Calculated properties

CdGa₂GeN₄ in I4̄; r²SCANh; calculated band gap: 2.01 eV